Within optB88-vdW, Pb substituting for Ge (4-fold site) in BaIrGe3 (I4mm) (1 in 15) is found to have an energy of substitution of 0.74 eV. Within r2SCAN, C substituting for N (site 1 of 2) in Ti2NbMo3N6 (R3) (1 in 24) is found to have an energy of substitution of 1.39 eV. A substitutional Zr impurity at the Y site (18-fold site) in orthorhombic Y2Pd5Cu5 (Pmmm) (1 of 4 replaced) was studied in r2SCAN, where its energy of substitution equals 1.38 eV. Within LDA, a substitutional In impurity at the Cu site in chalcopyrite-type CuPN2 (1 of 8 replaced) (remark: doubtful: it includes the strain energy of another functional's geometry) is found to have an energy of substitution of 4.05 eV.